Relaxed structures from a DFT study of these cases:
- a Ga vacancy with added 3 H near the interface of Al2O3 on GaN(0001)
- a Ga vacancy near the interface of Al2O3 on GaN(0001)

They can include metastable forms and reference structures, such as a clean host or a free molecule. Learned potentials proposed many of the starting structures, and made any amorphous part.

A periodic cell (Al52Ga74H7N75O79, charge +5, net moment 1 μB), relaxed in r2SCAN:
287
Lattice="11.4785 0 0 -0.4415 11.47 0 -0.3313 -0.3754 23.6772" pbc="T T T"
N 7.871 5.505 0.037
N 0.813 10.102 0.031
N 8.758 2.46 0.098
N 2.545 4.026 0.075
N 10.965 4.802 0.135
N 6.557 0.176 0.234
N 0.352 1.719 0.158
N 4.761 6.275 0.179
N 6.976 8.56 0.159
N 3.925 9.363 0.197
N 1.698 7.073 0.258
N 10.051 7.845 0.292
N 9.162 10.906 0.252
Ga 5.187 1.495 0.654
Ga 2.171 2.214 0.675
Ga 7.374 3.745 0.657
Ga 4.328 4.481 0.747
Ga 2.579 10.649 0.698
Ga 10.968 11.373 0.733
Ga 8.316 0.74 0.842
Ga 10.486 3.025 0.761
Ga 1.235 5.258 0.801
Ga 9.582 6.016 0.8
Ga 6.569 6.76 0.775
Ga 3.491 7.581 0.827
Ga 0.35 8.363 0.81
Ga 5.686 9.835 0.831
Ga 8.696 9.104 0.874
N 11.389 -0.041 2.682
N 5.217 1.469 2.654
N 2.126 2.231 2.654
N 10.511 2.995 2.721
N 7.409 3.742 2.667
N 4.322 4.513 2.715
N 1.232 5.285 2.749
N 6.535 6.809 2.746
N 2.589 10.67 2.66
N 8.308 0.703 2.784
N 9.616 6.033 2.758
N 3.436 7.588 2.776
N 0.36 8.365 2.761
N 8.735 9.114 2.813
N 5.66 9.873 2.783
Ga 0.818 10.186 3.201
Ga 3.461 0.984 3.294
Ga 0.37 1.732 3.325
Ga 5.656 3.24 3.317
Ga 2.562 4.002 3.336
Ga 7.841 5.512 3.342
Ga 6.529 0.205 3.358
Ga 8.738 2.499 3.355
Ga 10.945 4.769 3.375
Ga 4.767 6.298 3.354
Ga 1.666 7.068 3.371
Ga 10.065 7.82 3.363
Ga 6.971 8.587 3.405
Ga 3.875 9.385 3.352
Ga 9.205 10.901 3.376
N 0.876 10.29 5.149
N 6.547 0.196 5.341
N 3.464 1.01 5.276
N 0.377 1.704 5.312
N 8.752 2.471 5.334
N 5.647 3.25 5.295
N 2.56 4.001 5.312
N 7.806 5.511 5.312
N 4.739 6.329 5.328
N 1.645 7.035 5.34
N 10.001 7.77 5.33
H 0.914 9.287 5.268
N 10.937 4.754 5.354
N 6.971 8.612 5.377
N 3.84 9.395 5.354
N 9.243 10.877 5.365
Ga -0.032 -0.074 5.94
Ga 8.335 0.678 5.949
Ga 5.218 1.482 5.922
Ga 7.403 3.731 5.936
Ga 4.325 4.529 5.915
Ga 6.516 6.814 5.943
Ga 3.401 7.589 5.95
Ga 5.629 9.886 5.937
Ga 2.573 10.743 5.892
Ga 2.127 2.237 5.955
Ga 10.521 2.958 5.958
Ga 1.237 5.214 5.981
Ga 9.54 5.967 5.963
Ga 8.755 9.101 5.983
Ga 0.17 7.849 6.213
N 8.406 0.621 7.934
N 5.183 1.444 7.9
N 2.126 2.263 7.948
N 10.535 2.929 7.948
N 7.403 3.719 7.903
N 4.319 4.551 7.881
N 9.556 5.99 7.933
N 6.527 6.846 7.913
N 3.369 7.612 7.924
N 5.543 9.903 7.935
N 2.261 10.777 7.874
N -0.173 11.336 7.932
N 1.211 5.249 7.973
N 0.269 8.179 7.993
N 8.782 9.106 7.963
Ga 3.728 9.429 8.431
Ga 6.559 0.207 8.484
Ga 8.743 2.448 8.508
Ga 5.622 3.25 8.482
Ga 2.58 4.032 8.542
Ga 7.802 5.516 8.546
Ga 4.746 6.35 8.473
Ga 6.964 8.65 8.481
Ga 3.421 1.017 8.586
Ga 0.407 1.726 8.629
Ga 10.892 4.753 8.562
Ga 1.622 7.055 8.602
Ga 10.041 7.755 8.627
N 0.973 10.692 8.565
Ga 9.371 10.838 8.591
H 2.3 9.17 10.046
N 6.51 0.283 10.438
N 5.59 3.258 10.426
N 4.747 6.373 10.418
N 7.039 8.698 10.44
N 3.253 9.361 10.393
N 8.712 2.479 10.46
N 2.584 4.034 10.521
N 7.751 5.534 10.524
N 3.372 1.002 10.582
N 10.836 4.77 10.56
N 1.629 7.034 10.625
N 10.025 7.72 10.611
N 9.31 10.911 10.577
N 0.346 1.695 10.653
Ga 7.342 3.726 11.048
Ga 8.303 0.731 11.127
Ga 5.186 1.531 11.136
Ga 10.422 2.988 11.118
Ga 4.367 4.585 11.053
Ga 1.181 5.213 11.053
Ga 6.488 6.893 11.056
Ga 3.42 7.546 11.132
Ga 8.846 9.13 11.141
Ga 5.971 10.043 11.145
Ga 2.099 2.322 11.239
Ga 9.448 5.97 11.309
Ga 2.587 10.83 11.406
Ga 0.206 7.952 11.464
Ga 11.237 0.114 11.575
O 0.672 10.034 11.61
H 0.799 9.829 12.554
H 8.288 0.497 12.655
O 6.561 7.503 12.785
O 5.218 10.062 12.771
O 7.229 3.305 12.853
O 4.749 4.669 12.918
O 0.994 5.15 12.871
O 3.909 7.559 12.883
O 4.997 1.588 12.984
O 9.163 8.996 12.994
O 1.76 2.581 13.069
O 10.28 2.967 13.051
O 8.929 6.149 13.155
O 2.526 11.037 13.297
O 0.224 7.883 13.382
O -0.078 0.147 13.571
Al 0.311 3.728 13.75
Al 8.103 7.701 13.652
Al 5.548 3.171 13.768
Al 5.278 8.432 13.831
Al 8.609 2.879 13.886
Al 4.118 6.066 13.852
Al 4.278 11.116 13.923
Al 0.839 6.361 14.224
Al 1.547 -0.194 14.405
Al 10.453 8.968 14.396
Al 2.599 2.618 14.621
O 8.527 1.268 14.71
O 10.992 5.152 14.715
O 2.571 6.104 14.669
O 6.977 8.615 14.843
Al 9.233 5.689 14.949
Al 10.095 0.45 14.972
O 4.076 3.48 15.027
O 5.113 6.896 15.019
O 4.347 9.575 14.951
O 6.601 2.932 15.238
O 8.888 3.961 15.183
O 9.588 7.571 15.17
O 0.579 9.801 15.245
O 5.2 0.667 15.264
O 9.397 10.217 15.291
O 1.179 3.41 15.373
O 2.101 1.085 15.476
Al 6.918 1.17 15.651
O 7.512 5.897 15.738
Al 7.902 9.618 16.001
Al 6.498 7.299 16.153
O 10.76 1.403 16.314
O 0.78 6.492 16.29
Al 7.435 4.148 16.353
Al 2.529 6.529 16.39
O 6.997 11.009 16.448
Al -0.109 4.964 16.488
Al 4.102 9.222 16.645
Al 0.928 2.053 16.718
O 2.581 8.278 16.694
Al 4.33 3.957 16.764
Al 4.652 0.926 16.932
Al 0.988 9.149 16.895
O 9.815 5.756 16.979
Al 9.58 7.528 17.143
O 7.939 8.241 17.108
O 5.297 8.053 17.322
O 6.277 1.5 17.375
O 3.778 2.388 17.407
O 5.915 4.473 17.393
O 3.201 5.23 17.353
O 10.804 8.81 17.405
O -0.015 3.508 17.508
O 4.012 10.756 17.55
Al 9.827 2.38 17.74
O 8.595 3.673 17.722
Al 7.276 0.285 18.071
O 8.82 0.983 18.29
O 1.539 1.452 18.286
O 1.577 9.858 18.444
Al 9.103 5.185 18.692
O 9.709 7.211 19
Al 5.071 7.669 19.055
Al 10.301 9.284 19.108
Al 3.316 2.358 19.188
Al 5.9 4.643 19.241
Al 1.573 -0.041 19.254
O 2.127 3.744 19.341
O 1.634 6.669 19.295
O 8.703 10.078 19.303
O 5.992 10.79 19.271
O -0.589 10.989 19.261
O 10.584 2.162 19.391
Al 0.318 3.446 19.441
Al 2.907 5.367 19.365
O 4.633 6.002 19.37
O 3.751 8.804 19.417
O 10.743 4.94 19.459
Al 4.171 10.624 19.462
Al 9.92 0.49 19.607
O 3.472 0.572 19.618
Al 1.948 8.452 19.649
O 4.841 3.274 19.712
O 7.574 5.148 19.668
Al -0.211 6.661 19.831
O 6.506 8.05 19.916
Al 7.162 9.62 19.863
O 0.134 8.499 20.076
O 1.612 -0.306 21.128
O 9.3 0.627 21.313
O 6.764 2.095 21.309
O 0.527 3.591 21.326
O 3.022 5.189 21.291
O 3.348 2.3 21.446
O 4.015 10.597 21.358
O 5.821 4.803 21.501
O 2.056 8.62 21.467
Al 5.284 2.956 21.564
O 8.986 3.859 21.576
Al 7.627 5.132 21.647
O 10.799 6.322 21.563
O 7.268 9.725 21.621
Al 3.186 0.45 21.678
O 8.036 6.913 21.713
O 4.845 7.635 21.736
O 10.043 9.268 21.725
Al 0.487 9.573 21.768
Al 8.371 2.137 21.886
Al 2.227 3.679 21.873
Al 10.618 4.526 21.938
Al 6.642 8.051 21.9
Al 4.478 5.903 21.997
Al 3.677 8.976 22.028
Al 9.634 7.533 22.142
Al 8.773 10.488 22.108
H 0.005 1.355 22.813
H 6.264 -0.243 22.89
H 1.376 6.721 22.914
N 3.117 0.54 23.626
N 5.269 2.877 23.618

A periodic cell (Al52Ga74H7N75O79, charge +5, net moment 1 μB), relaxed in r2SCAN:
287
Lattice="11.4785 0 0 -0.4415 11.47 0 -0.3313 -0.3754 23.6772" pbc="T T T"
N 7.88 5.5 0.041
N 0.358 1.73 0.148
N 8.764 2.462 0.1
N 2.55 4.021 0.079
N 10.975 4.802 0.14
N 0.824 10.101 0.066
N 6.564 0.175 0.234
N 4.775 6.268 0.182
N 1.72 7.059 0.241
N 6.992 8.552 0.159
N 3.952 9.356 0.193
N 9.16 10.905 0.24
N 10.054 7.835 0.272
Ga 5.2 1.498 0.658
Ga 2.181 2.215 0.674
Ga 7.379 3.744 0.661
Ga 4.335 4.477 0.75
Ga 2.629 10.654 0.655
Ga 10.948 11.398 0.691
Ga 8.319 0.744 0.839
Ga 10.487 3.031 0.764
Ga 1.246 5.251 0.806
Ga 9.588 6.013 0.801
Ga 6.581 6.754 0.778
Ga 3.509 7.574 0.822
Ga 0.351 8.316 0.763
Ga 5.711 9.832 0.828
Ga 8.71 9.099 0.867
N 11.395 -0.036 2.678
N 5.222 1.467 2.658
N 2.128 2.234 2.652
N 10.519 2.998 2.723
N 7.42 3.746 2.673
N 4.327 4.511 2.724
N 0.373 8.355 2.741
N 2.631 10.676 2.657
N 8.316 0.707 2.779
N 1.242 5.299 2.753
N 9.631 6.043 2.759
N 6.55 6.809 2.752
N 3.451 7.586 2.772
N 8.748 9.117 2.805
N 5.676 9.874 2.779
Ga 0.853 10.182 2.85
Ga 3.465 1.004 3.302
Ga 0.377 1.742 3.337
Ga 5.668 3.239 3.318
Ga 2.561 4.01 3.346
Ga 6.537 0.207 3.361
Ga 8.746 2.502 3.361
Ga 10.956 4.776 3.385
Ga 7.861 5.513 3.353
Ga 4.782 6.293 3.353
Ga 1.688 7.071 3.405
Ga 10.065 7.824 3.39
Ga 6.984 8.589 3.406
Ga 3.904 9.37 3.353
Ga 9.198 10.901 3.385
H 0.387 9.654 4.585
N 6.534 0.198 5.337
N 3.414 0.971 5.27
N 0.365 1.71 5.309
N 8.751 2.479 5.335
N 5.648 3.232 5.296
N 2.545 4.012 5.319
N 7.85 5.523 5.32
N 4.763 6.319 5.343
N 10.06 7.82 5.345
N 3.839 9.394 5.339
N 10.952 4.768 5.354
N 1.666 7.067 5.365
N 6.971 8.619 5.378
N 9.216 10.897 5.361
N 0.711 10.04 5.466
Ga 2.486 10.678 5.838
Ga 5.184 1.457 5.918
Ga 7.413 3.743 5.937
Ga 4.321 4.509 5.884
Ga 6.549 6.813 5.924
Ga 3.429 7.586 5.922
Ga 5.623 9.893 5.941
Ga -0.078 -0.042 5.978
Ga 8.315 0.692 5.958
Ga 2.108 2.244 5.963
Ga 10.517 2.983 5.964
Ga 1.231 5.28 5.992
Ga 9.608 6.035 5.964
Ga 8.764 9.108 5.989
Ga 0.303 8.216 6.163
N 2.203 10.851 7.824
N 8.381 0.635 7.94
N 5.157 1.416 7.894
N 2.096 2.296 7.946
N 10.523 2.952 7.946
N 7.402 3.726 7.907
N 4.317 4.47 7.854
N 9.592 6.019 7.928
N 6.579 6.839 7.9
N 3.24 7.778 7.914
N 5.513 9.907 7.934
N 0.216 -0.088 7.951
N 1.216 5.287 7.983
N 0.25 8.248 8.009
N 8.75 9.122 7.964
Ga 3.657 9.628 8.435
Ga 6.547 0.204 8.508
Ga 8.746 2.452 8.528
Ga 5.645 3.177 8.491
Ga 5.034 6.027 8.544
Ga 6.945 8.668 8.504
Ga 3.378 1.053 8.603
Ga 2.553 4.049 8.557
Ga 10.899 4.767 8.568
Ga 7.887 5.505 8.557
Ga 1.522 7.094 8.644
H 3.949 7.537 8.605
Ga 10.047 7.794 8.632
N 0.932 10.73 8.551
Ga 9.34 10.85 8.618
Ga 0.382 1.751 8.658
H 2.31 9.144 10.044
N 5.584 3.273 10.423
N 4.748 6.368 10.396
N 3.257 9.385 10.38
N 6.472 0.291 10.458
N 8.706 2.488 10.476
N 2.564 4.056 10.52
N 7.775 5.552 10.524
N 7.005 8.704 10.454
N 3.334 0.985 10.579
N 10.827 4.778 10.555
N 10.047 7.766 10.616
N 9.263 10.926 10.588
N 0.321 1.703 10.656
N 1.605 7.084 10.651
Ga 1.154 5.256 11.039
Ga 8.285 0.738 11.148
Ga 10.425 2.993 11.148
Ga 7.346 3.742 11.056
Ga 4.336 4.568 11.092
Ga 6.503 6.896 11.069
Ga 3.407 7.56 11.137
Ga 5.13 1.541 11.157
Ga 2.079 2.322 11.232
Ga 8.828 9.137 11.152
Ga 5.933 10.051 11.167
Ga 9.489 6.02 11.314
Ga 2.412 10.802 11.405
Ga 11.285 0.038 11.538
Ga 0.242 8.211 11.462
O 0.639 10.104 11.509
H 8.215 0.519 12.672
O 6.562 7.444 12.802
O 5.249 10.006 12.82
O 7.245 3.371 12.865
O 4.708 4.723 12.927
O 1.001 5.095 12.855
O 3.882 7.518 12.889
O 4.904 1.762 12.964
O 9.126 8.979 13.001
O 1.777 2.558 13.053
O 10.3 3.004 13.075
O 8.975 6.137 13.168
O 2.557 10.998 13.292
O 0.177 7.865 13.359
O -0.091 0.143 13.578
Al 8.106 7.668 13.666
Al 5.551 3.24 13.763
Al 0.362 3.687 13.796
Al 5.287 8.358 13.847
Al 8.624 2.898 13.893
Al 4.015 6.052 13.917
Al 4.235 10.957 13.972
Al 0.807 6.362 14.069
Al 1.095 11.18 14.34
Al 10.462 8.962 14.379
Al 2.666 2.518 14.581
O 8.546 1.276 14.701
O -0.394 5.207 14.819
O 2.444 6.162 14.752
Al 10.112 0.43 14.948
O 6.965 8.567 14.854
O 4.077 3.515 15.022
Al 9.262 5.698 14.97
O 5.083 6.847 15.035
O 4.331 9.477 14.985
O 5.21 0.622 15.198
O 6.619 2.929 15.219
O 8.937 3.965 15.198
O 9.601 7.567 15.195
O 0.57 9.743 15.246
O 9.386 10.202 15.273
O 2.139 0.987 15.439
O 1.245 3.311 15.357
Al 6.924 1.151 15.601
O 7.501 5.877 15.698
Al 7.904 9.59 15.988
Al 6.487 7.264 16.161
O 10.773 1.364 16.312
Al 7.451 4.135 16.339
O 6.994 10.987 16.416
Al 2.437 6.505 16.501
Al -0.159 5.012 16.62
Al 0.952 2.014 16.675
O 2.562 8.26 16.737
Al 4.084 9.173 16.683
Al 4.337 3.954 16.757
O 0.736 6.476 16.753
Al 4.65 0.894 16.87
Al 0.964 9.129 16.914
O 9.718 5.757 17.023
O 7.928 8.23 17.121
Al 9.581 7.546 17.18
O 6.27 1.477 17.323
O 5.294 8.016 17.34
O 3.79 2.364 17.363
O 5.93 4.462 17.388
O 3.23 5.216 17.391
O 10.768 8.869 17.419
O -0.02 3.473 17.491
O 4.013 10.741 17.539
Al 9.846 2.333 17.711
O 8.591 3.616 17.718
Al 7.273 0.273 18.03
O 8.823 0.949 18.277
O 1.562 1.437 18.269
O 1.585 9.848 18.463
Al 9.082 5.107 18.69
O 9.748 7.28 19.038
Al 3.301 2.335 19.123
Al 5.082 7.652 19.072
Al 10.302 9.262 19.14
Al 5.898 4.619 19.23
Al 1.573 -0.052 19.257
O 5.997 10.792 19.253
O -0.583 10.98 19.297
O 10.582 2.144 19.384
Al 0.315 3.428 19.425
O 2.126 3.72 19.35
O 10.746 4.939 19.425
Al 2.927 5.34 19.386
O 4.653 5.988 19.404
O 1.681 6.659 19.394
O 3.772 8.804 19.434
O 8.713 10.082 19.36
Al 4.178 10.628 19.45
Al 9.914 0.472 19.607
O 3.476 0.572 19.628
O 4.824 3.26 19.694
O 7.573 5.123 19.671
Al 1.97 8.447 19.671
Al -0.182 6.658 19.821
O 6.519 8.049 19.924
Al 7.155 9.627 19.866
O 0.165 8.506 20.109
O 1.625 -0.302 21.146
O 9.3 0.629 21.319
O 6.76 2.091 21.315
O 0.527 3.58 21.323
O 3.042 5.158 21.309
O 4.039 10.603 21.358
O 3.378 2.295 21.486
O 5.828 4.779 21.511
O 2.079 8.635 21.494
Al 5.271 2.943 21.557
O 8.995 3.852 21.576
Al 7.629 5.116 21.648
O 10.809 6.304 21.555
O 7.255 9.724 21.63
Al 3.207 0.453 21.666
O 8.039 6.897 21.709
O 4.86 7.622 21.742
O 10.053 9.263 21.742
Al 0.501 9.572 21.761
Al 8.371 2.132 21.884
Al 2.234 3.66 21.87
Al 10.627 4.517 21.942
Al 6.653 8.042 21.895
Al 4.493 5.888 21.995
Al 3.709 8.977 22.018
Al 9.64 7.518 22.116
Al 8.769 10.481 22.09
H 0.011 1.38 22.803
H 6.269 -0.241 22.89
H 1.409 6.695 22.897
N 3.131 0.544 23.626
N 5.279 2.875 23.632

A periodic cell (Al52Ga74H7N75O79, charge +5, net moment 1 μB), relaxed in r2SCAN:
287
Lattice="11.4785 0 0 -0.4415 11.47 0 -0.3313 -0.3754 23.6772" pbc="T T T"
N 7.874 5.481 0.03
N 0.814 10.073 0.038
N 8.758 2.44 0.092
N 2.547 4.001 0.079
N 10.971 4.778 0.131
N 6.562 0.157 0.232
N 0.356 1.683 0.162
N 4.766 6.255 0.19
N 6.981 8.541 0.155
N 3.924 9.342 0.224
N 1.707 7.05 0.278
N 10.054 7.827 0.289
N 9.173 10.89 0.255
Ga 5.188 1.469 0.658
Ga 2.173 2.184 0.669
Ga 10.49 2.995 0.745
Ga 7.378 3.723 0.654
Ga 4.336 4.45 0.732
Ga 2.563 10.623 0.721
Ga 8.322 0.721 0.838
Ga 1.238 5.231 0.796
Ga 9.585 5.996 0.783
Ga 6.584 6.741 0.764
Ga 3.499 7.557 0.842
Ga 0.351 8.342 0.814
Ga 5.697 9.819 0.824
Ga 10.978 11.338 0.759
Ga 8.7 9.091 0.864
N 2.129 2.199 2.645
N 5.211 1.439 2.66
N 10.514 2.961 2.704
N 7.415 3.724 2.668
N 4.337 4.478 2.701
N 9.618 6.012 2.736
N 6.56 6.793 2.737
N 2.555 10.636 2.694
N 10.964 11.386 2.71
N 8.31 0.687 2.779
N 1.239 5.253 2.761
N 3.448 7.56 2.828
N 0.356 8.317 2.765
N 8.732 9.107 2.798
N 5.669 9.86 2.777
Ga 3.453 0.953 3.306
Ga 0.374 1.703 3.324
Ga 5.669 3.206 3.317
Ga 2.581 3.958 3.31
Ga 10.928 4.737 3.342
Ga 7.86 5.49 3.347
Ga 4.813 6.244 3.308
Ga 10.042 7.799 3.348
Ga 3.887 9.4 3.321
Ga 0.798 10.117 3.316
Ga 6.537 0.193 3.361
Ga 8.743 2.479 3.352
Ga 1.65 7.032 3.357
Ga 6.979 8.577 3.399
Ga 9.206 10.889 3.382
N 0.782 10.113 5.25
N 6.548 0.191 5.34
N 3.446 0.952 5.284
N 0.381 1.715 5.306
N 8.752 2.467 5.328
N 5.662 3.226 5.297
N 2.591 3.962 5.278
N 10.915 4.736 5.308
N 7.863 5.518 5.316
N 4.807 6.283 5.309
N 10.021 7.808 5.299
N 1.661 7.029 5.443
N 6.975 8.613 5.37
N 3.858 9.4 5.353
N 9.238 10.891 5.366
Ga 3.484 7.575 5.6
Ga -0.017 -0.067 5.929
Ga 5.204 1.454 5.929
Ga 7.425 3.739 5.937
Ga 4.34 4.492 5.907
Ga 1.206 5.124 5.854
Ga 6.58 6.811 5.937
Ga 0.235 8.418 5.933
Ga 5.648 9.891 5.946
Ga 2.479 10.675 5.88
Ga 8.335 0.681 5.955
Ga 2.134 2.208 5.962
Ga 10.513 2.952 5.957
Ga 9.62 6.035 5.963
Ga 8.762 9.111 5.978
Ga 1.567 7.01 7.694
N 0.3 8.289 7.848
N 0.276 -0.109 7.934
N 8.408 0.638 7.935
N 5.186 1.448 7.905
N 2.135 2.282 7.949
N 10.541 2.943 7.942
N 7.422 3.744 7.904
N 4.339 4.548 7.869
N 1.212 5.184 7.869
N 9.614 6.032 7.932
N 6.585 6.86 7.902
N 5.563 9.912 7.935
N 2.266 10.801 7.861
N 3.411 7.615 8.045
N 8.811 9.12 7.96
Ga 3.744 9.543 8.444
Ga 6.572 0.224 8.502
Ga 8.755 2.462 8.518
Ga 5.649 3.244 8.491
Ga 2.596 4.046 8.547
Ga 4.869 6.287 8.47
Ga 7.002 8.669 8.498
Ga 3.418 1.034 8.609
Ga 0.412 1.74 8.645
Ga 10.905 4.761 8.562
Ga 7.87 5.534 8.552
Ga 10.139 7.802 8.607
N 0.974 10.711 8.565
Ga 9.379 10.86 8.603
H 3.151 7.445 9.02
H 1.359 7.386 9.929
H 2.291 9.197 10.025
N 6.508 0.303 10.446
N 5.592 3.281 10.429
N 4.751 6.41 10.416
N 7.051 8.717 10.449
N 3.241 9.392 10.381
N 8.718 2.508 10.462
N 2.572 4.093 10.518
N 10.855 4.792 10.55
N 7.788 5.567 10.524
N 3.352 1.001 10.592
N 10.115 7.784 10.62
N 9.295 10.943 10.578
N 0.343 1.713 10.651
N 1.591 7.14 10.895
Ga 8.315 0.757 11.135
Ga 5.162 1.538 11.145
Ga 10.435 3 11.126
Ga 7.354 3.756 11.057
Ga 4.367 4.608 11.064
Ga 1.161 5.261 11.1
Ga 6.516 6.913 11.069
Ga 8.87 9.151 11.136
Ga 2.094 2.348 11.228
Ga 3.463 7.622 11.203
Ga 5.998 10.072 11.173
Ga 9.502 6.035 11.304
Ga 2.421 10.822 11.425
Ga 11.293 0.065 11.561
O 0.643 10.125 11.578
Ga 0.191 8.252 11.678
H 8.266 0.539 12.662
O 6.599 7.505 12.799
O 5.277 10.052 12.808
O 7.242 3.335 12.859
O 4.757 4.692 12.919
O 1.004 5.147 12.909
O 3.947 7.566 12.925
O 4.996 1.632 12.98
O 10.285 2.989 13.049
O 9.204 9.004 13
O 1.771 2.591 13.057
O 8.963 6.161 13.155
O 2.566 11.044 13.308
O 0.205 7.865 13.517
O -0.094 0.184 13.599
Al 8.146 7.714 13.666
Al 5.556 3.185 13.766
Al 0.325 3.714 13.766
Al 8.621 2.877 13.884
Al 4.13 6.063 13.887
Al 5.327 8.425 13.862
Al 4.278 11.074 13.933
Al 0.84 6.346 14.273
Al 1.1 11.229 14.347
Al 10.482 8.974 14.456
Al 2.613 2.579 14.609
O 8.538 1.268 14.717
O 10.995 5.13 14.749
O 2.584 6.111 14.7
O 7.001 8.607 14.863
Al 10.114 0.447 14.97
O 4.076 3.482 15.02
Al 9.239 5.683 14.95
O 5.146 6.88 15.038
O 4.363 9.548 14.971
O 6.6 2.926 15.24
O 8.889 3.955 15.187
O 9.571 7.567 15.199
O 5.213 0.65 15.251
O 0.58 9.812 15.284
O 9.403 10.217 15.319
O 1.195 3.376 15.376
O 2.099 1.048 15.452
Al 6.926 1.162 15.644
O 7.527 5.885 15.765
Al 7.913 9.614 16.024
Al 6.518 7.29 16.175
O 10.759 1.392 16.335
O 0.786 6.459 16.327
Al 7.441 4.133 16.356
Al 2.529 6.515 16.424
Al -0.116 4.947 16.517
O 6.996 11.001 16.455
Al 0.942 2.022 16.705
O 2.582 8.265 16.723
Al 4.105 9.203 16.661
Al 4.333 3.942 16.757
Al 4.656 0.906 16.912
Al 0.996 9.159 16.914
O 9.815 5.745 17.019
O 7.941 8.241 17.14
Al 9.58 7.518 17.166
O 5.303 8.037 17.338
O 6.272 1.492 17.37
O 3.779 2.368 17.387
O 5.917 4.455 17.397
O 3.211 5.211 17.376
O 10.817 8.792 17.421
O 0 3.489 17.522
O 4.014 10.744 17.557
Al 9.836 2.348 17.74
O 8.601 3.643 17.725
Al 7.268 0.281 18.073
O 8.816 0.965 18.305
O 1.559 1.434 18.288
O 1.592 9.848 18.469
Al 9.102 5.143 18.698
O 9.722 7.225 19.031
Al 5.076 7.652 19.067
Al 10.306 9.255 19.127
Al 3.304 2.331 19.154
Al 5.895 4.618 19.238
Al 1.575 -0.056 19.269
O 1.643 6.649 19.31
O 8.713 10.065 19.325
O 5.994 10.779 19.277
O -0.582 10.967 19.272
O 10.592 2.135 19.395
Al 0.319 3.423 19.441
O 2.13 3.719 19.359
Al 2.915 5.342 19.372
O 4.639 5.987 19.39
O 3.76 8.789 19.431
O 10.738 4.92 19.481
Al 4.173 10.611 19.468
Al 9.921 0.464 19.61
O 3.476 0.56 19.638
O 4.826 3.254 19.707
O 7.571 5.124 19.671
Al 1.96 8.434 19.662
Al -0.202 6.647 19.841
O 6.509 8.04 19.93
Al 7.165 9.611 19.868
O 0.152 8.486 20.097
O 1.616 -0.323 21.144
O 9.305 0.612 21.318
O 6.762 2.078 21.303
O 0.53 3.563 21.331
O 3.023 5.169 21.304
O 4.022 10.578 21.372
O 3.367 2.28 21.484
O 5.817 4.777 21.509
O 2.066 8.599 21.485
Al 5.275 2.929 21.558
O 8.987 3.84 21.575
Al 7.625 5.108 21.642
O 10.811 6.305 21.575
O 7.273 9.711 21.629
Al 3.194 0.431 21.686
O 8.039 6.89 21.715
O 10.047 9.249 21.73
O 4.848 7.618 21.753
Al 0.493 9.552 21.772
Al 8.37 2.117 21.878
Al 2.232 3.653 21.87
Al 10.622 4.505 21.927
Al 6.648 8.035 21.894
Al 4.481 5.884 21.999
Al 3.683 8.96 22.046
Al 9.638 7.514 22.137
Al 8.781 10.472 22.109
H 0.006 1.299 22.817
H 6.267 -0.257 22.888
H 1.396 6.703 22.934
N 3.119 0.506 23.641
N 5.277 2.848 23.622
